GaAl5N6, (10-10) film, about 9 Å thick ({11-20} on the underlying hexagonal axes), with In for the outermost Al by DFT-LDA -> E<sub>vac</sub> − E<sub>VBM</sub> 5.51 eV